| crystal | space group | case | theory | net spin on the atom (in its Voronoi cell) [electrons] |
|---|---|---|---|---|
| diamond cubic silicon | #227 | pair made of a hydrogen interstitial and an iron interstitial, charge +1, spin 1, about Cs symmetry, nucleus: Si with 1 H at 1.72 Å, 1 Fe at 2.30 Å and 4 Si at 2.35 to 2.55 Å, 2.3 Å from the atom with the most spin | r2SCAN on HSE06 geometries | -0.004 |
| β-Si3N4 | P63/m | C on Si's site next to O on N's site, charge -2, spin 1/2, on the N site with 3 Si at a mean 1.74 Å, about C1 symmetry, nucleus: Si with 1 O at 1.64 Å, 3 N at 1.75 to 2.08 Å and 1 C at 1.95 Å, 1.95 Å from the atom with the most spin | PBEsol on HSE06 geometries | 0.000 |